At the HSE06 level, monoclinic CdZn$_3$S$_3$Te (space group No. 8) (+3% uniaxial strain along [100]) shows a theoretical band gap of 1.07 eV.

According to r2SCAN+D3(BJ)+SOC, orthorhombic YSF (space group No. 62) has a theoretical band gap of 3.22 eV.

According to HSE06, monoclinic K$_3$TlIn$_2$I$_6$ (space group No. 8) has a theoretical band gap of 3.13 eV.

At the sX-LDA level, CaMg3La2 (space group P4/mmm) shows a theoretical band gap of 0.00 eV.

At the HISS+SOC level, trigonal TaHf$_2$S$_2$Se$_4$ (space group No. 156) shows a theoretical band gap of 0.00 eV.

According to DSH, ZrO2 (space group P42/nmc) has a theoretical band gap of 6.69 eV. When ZrO2 (P42/nmc) is measured, the band gap is 5.8 eV (tetragonal).

According to evGW@r2SCAN, cubic NaMoTl$_2$F$_6$ (space group No. 225) has a theoretical band gap of 4.48 eV.

At the evGW0@r2SCAN level, orthorhombic HfPb$_2$GeO$_8$ (space group No. 35) (on the lattice of HfSn2GeO8) shows a theoretical band gap of 2.21 eV.

At the r2SCAN-L level, trigonal TiMo$_3$Si$_2$C$_6$ (space group No. 156) (-1.5% uniaxial strain along [0001]) shows a theoretical band gap of 0.00 eV.

According to HSE06, trigonal GaIn$_3$N$_3$As (space group No. 156) has a theoretical band gap of 0.00 eV.

According to SCAN+rVV10, Sc2IrCo (space group Fm-3m) has a theoretical band gap of 0.00 eV.

According to HSE06, NiAs-type NbS (+3% biaxial strain in the (10-10) plane) has a theoretical band gap of 0.00 eV.

According to HSE06, hexagonal ZnV$_4$GaC$_2$ (space group No. 187) (on the lattice of MgV4GaC2) has a theoretical band gap of 0.00 eV.

At the LC-ωPBE level, rhombohedral CsRbHCl (space group No. 160) shows a theoretical band gap of 9.39 eV.

According to WC, rhombohedral PbZn$_3$STe$_3$ (space group No. 160) (remark: doubtful: the gap is so narrow that the bands may be crossed or inverted) has a theoretical band gap of 0.08 eV.

At the LDA level, tetragonal MnCuZn$_6$ (space group No. 123) shows a theoretical band gap of 0.00 eV.

According to PBEsol, tetragonal Y$_4$CNO$_2$ (space group No. 139) (on the lattice of Sc4CNO2) has a theoretical band gap of 0.00 eV.

According to HSE06, chalcopyrite CdSnP$_2$ (+4.5% shear strain between [110] and [001]) has a theoretical band gap of 1.03 eV. In experiments on unstrained CdSnP2 (I-42d), the band gap is 1.23 eV (77 K, direct, A transition, photoluminescence).

At the HSE06 level, tetragonal ZrPt$_6$Al (space group No. 123) shows a theoretical band gap of 0.00 eV.

According to r2SCAN, tetragonal ZrNbMo (space group No. 107) has a theoretical band gap of 0.00 eV.

At the HSE06 level, orthorhombic BaGa$_2$O$_4$ (space group No. 40) shows a theoretical band gap of 4.83 eV.

According to HISS, tetragonal LiMn$_2$GaO$_4$ (space group No. 121) (remark: not the ground state) has a theoretical band gap of 2.72 eV.

At the mTASK level, tetragonal Al$_2$CO (space group No. 122) shows a theoretical band gap of 2.92 eV.

At the HSE03 level, BaAg2SeTe (space group P3m1) shows a theoretical band gap of 1.17 eV.